DFT results

We ran r2SCAN+rVV10 on MgZn(CN2)2 (space group R-3m) and found that its heat of formation is -0.46 eV atom⁻¹.
When La₂MgSi₂ (space group P4/mbm) is calculated with PBE, the heat of formation is -0.66 eV atom⁻¹.